crystal & space group & method & remark & calculated band gap E$_g$ [eV] \\
\hline
monoclinic CsS$_8$Tb$_5$ & C2/m & HSE & 4f levels left out & 2.98 \\